Computed values

r2SCAN shifted to the HSE06 gap predicts that Cs2RbEuF6 in No. 14 has a refractive index at long wavelengths of 1.41, an electronic permittivity of 2.00, a refractive index at 589 nm of 1.42, a birefringence at long wavelengths of 0.002, a birefringence at 589 nm of 0.002 and a Abbe number of 120.
r2SCAN+rVV10 shifted to the HSE06 gap predicts that Rb2PaBr2Cl4 in No. 139 has a refractive index at long wavelengths of 1.69, an electronic permittivity of 2.86, a refractive index at 589 nm of 1.71, a birefringence at long wavelengths of 0.021, a birefringence at 589 nm of 0.023 and a Abbe number of 44.
r2SCAN+rVV10 shifted to the HSE06 gap predicts that Na2Sm2PaS6 in No. 12 has a refractive index at long wavelengths of 2.24, an electronic permittivity of 5.02, a refractive index at 589 nm of 2.42, a birefringence at long wavelengths of 0.221, a birefringence at 589 nm of 0.457 and an onset of direct absorption at 1 per μm of 1.83 eV.
r2SCAN+rVV10 shifted to the HSE06 gap predicts that K2SrCdSb2 in No. 26 has a refractive index at long wavelengths of 3.01, an electronic permittivity of 9.05, a refractive index at 589 nm of 3.78, a birefringence at long wavelengths of 0.128, a birefringence at 589 nm of 0.431 and an onset of direct absorption at 1 per μm of 1.02 eV.
r2SCAN shifted to the HSE06 gap predicts that RbCrOsO6 in No. 149 has a refractive index at long wavelengths of 2.82, an electronic permittivity of 7.95, a refractive index at 589 nm of 2.01, a birefringence at long wavelengths of 1.027, a birefringence at 589 nm of 0.777 and an onset of direct absorption at 1 per μm of 1.26 eV.
r2SCAN shifted to the HSE06 gap predicts that CsGdZnO3 in No. 63 has a refractive index at long wavelengths of 1.84, an electronic permittivity of 3.40, a refractive index at 589 nm of 1.88, a birefringence at long wavelengths of 0.088, a birefringence at 589 nm of 0.094 and a Abbe number of 36.
r2SCAN+rVV10 shifted to the HSE06 gap predicts that C12H16O7 in No. 2 has a refractive index at long wavelengths of 1.58, an electronic permittivity of 2.49, a refractive index at 589 nm of 1.59, a birefringence at long wavelengths of 0.051, a birefringence at 589 nm of 0.052 and a Abbe number of 62.
r2SCAN shifted to the HSE06 gap+SOC predicts that PbAl2I2Br6 in No. 12 has a refractive index at long wavelengths of 1.94, an electronic permittivity of 3.78, a refractive index at 589 nm of 2.02, a birefringence at long wavelengths of 0.145, a birefringence at 589 nm of 0.179 and a Abbe number of 16.
r2SCAN+U shifted to the HSE06 gap predicts that RbCeBe2Cl8 in R-3 has a refractive index at long wavelengths of 1.63, an electronic permittivity of 2.65, a refractive index at 589 nm of 1.64, a birefringence at long wavelengths of 0.008, a birefringence at 589 nm of 0.008 and a Abbe number of 61.
r2SCAN shifted to the HSE06 gap+SOC predicts that Fr2NaBiI6 in No. 225 has a refractive index at long wavelengths of 2.17, an electronic permittivity of 4.70, a refractive index at 589 nm of 2.45, an onset of direct absorption at 1 per μm of 2.40 eV, a calculated onset above band gap of 0.07 eV and an onset of direct absorption at 10 per μm of 2.61 eV.
r2SCAN+U shifted to the HSE06 gap predicts that Ca4ZnFe3Si8O24 in No. 3 has a refractive index at long wavelengths of 1.74, an electronic permittivity of 3.02, a refractive index at 589 nm of 1.76, a birefringence at long wavelengths of 0.029, a birefringence at 589 nm of 0.030 and a Abbe number of 54.
r2SCAN+rVV10 shifted to the HSE06 gap predicts that C10H8HgI2N2S2 in No. 15 has a refractive index at long wavelengths of 1.93, an electronic permittivity of 3.71, a refractive index at 589 nm of 2.00, a birefringence at long wavelengths of 0.257, a birefringence at 589 nm of 0.294 and a Abbe number of 17.